formula	symmetry	system	functional	remark	result	experimental value
BeZnSeTe	P3m1, #156	-3% (0001) biaxial strain	GLLB-SC	-	me* 0.52 m₀	-
SiSI2	C2/m	-	rVV10	-	density of states N(E) averaged over approximately EF ± 0.2 eV 0.440 states/eV per atom	-
Pb3HfNb2O9	Cmmm, #65	-	DFT-PBEsol	-	a-axis length 5.767 Å; b-axis length 17.16 Å; lattice constant c 4.060 Å; theoretical density 9.339 g/cm^3; mean nearest-neighbour (NN) spacing 2.182 Å; shortest Pb–X distance (X in the first shell) 2.810 Å	-
MgV2O6 (magnesium metavanadate)	C2/m, #12	-	DFT-PBEsol	-	static k value 11.5	-
matlockite-type BaFCl	P4/nmm	-	DFT-PBE	-	a-axis length 4.426 Å; lattice constant c 7.320 Å; theoretical density 4.441 g/cm^3; mean nearest-neighbour (NN) spacing 2.861 Å	a = 4.394 Å (PbFCl type), density = 4.51 g/cm³ (tetragonal, 291 K)
Sr2CaO3	P-3m1, #164	-	HSEsol	-	computed energy band gap 4.77 eV	-
CuPt-ordered Ga2PAs	-	-0.75% (11-20) biaxial strain	HSE06@PBE	-	computed Eg^dir 1.810 eV	GaP0.5As0.5 (alloy, F-43m): smallest direct gap = 2.04 eV (polycrystal, 1e+17 carriers per cm³, 300 K, electroreflectance)
TiCrAlC	P63mc	-	DFT-r2SCAN	doubtful: it includes the strain energy of another functional's geometry	formation energy per atom -0.44 eV atom⁻¹	-